{"formula": "film of Pt(111) on SnWO4(010)", "xc": "r2SCAN+rVV10", "minimum atom–atom distance between film and substrate [angstrom]": 2.61, "interface dipole barrier [eV]": 1.25}
{"formula": "monolayer WSSe (Se side down) on TiN(100)", "xc": "r2SCAN+rVV10", "work per unit area to rigidly separate the interface [J m⁻²]": 0.554, "interlayer spacing at the contact [angstrom]": 3.14, "work function Φ of the contact [eV]": 2.86, "change in E_vac after adding the 2D layer [eV]": 1.44}
{"formula": "K(110)/TiAl-terminated Ti3AlC(001) interface", "xc": "r2SCAN+rVV10", "work of separation W_sep [J m⁻²]": 0.750, "adhesion work (no more than twice the surface energy of the metal) [J m⁻²]": 0.265, "Young's contact angle [°]": 0, "metal–substrate distance [angstrom]": 3.22}
{"formula": "film of Ti2O3(01-12) on SrAg5(11-21)", "xc": "r2SCAN+rVV10", "work of separation W_sep [J m⁻²]": 1.32, "minimum atom–atom distance between film and substrate [angstrom]": 2.53, "work function difference (Ti2O3 minus SrAg5) [eV]": -0.765}